Calculated properties

Ag6Co2Ti3Zr5 in I4mm | GGA-PBEsol | lattice constant a 4.130 Å | lattice constant c 32.17 Å | density 8.258 g/cm³ | mean distance to the nearest neighbour 2.801 Å | shortest distance from Co to its first shell of neighbours 2.570 Å | longest distance from Co to its first shell of neighbours 2.920 Å
Ru5Nb3Ti2 in P4/mmm, at 2.5 GPa | r²SCAN | lattice constant a 3.070 Å | lattice constant c 15.96 Å | density 9.711 g/cm³ | mean distance to the nearest neighbour 2.675 Å | shortest distance from Ti to its first shell of neighbours 2.636 Å | longest distance from Ti to its first shell of neighbours 2.642 Å
Fe7Co2 in P-3m1 | GGA-PBEsol | lattice constant a 3.963 Å | lattice constant c 7.276 Å | density 8.537 g/cm³ | mean distance to the nearest neighbour 2.416 Å | shortest distance from Co to its first shell of neighbours 2.413 Å | longest distance from Co to its first shell of neighbours 2.427 Å
Nb2TaSiGe in Pmc21 | r²SCAN | lattice constant a 3.524 Å | lattice constant b 13.55 Å | lattice constant c 6.775 Å | density 9.597 g/cm³ | mean distance to the nearest neighbour 2.564 Å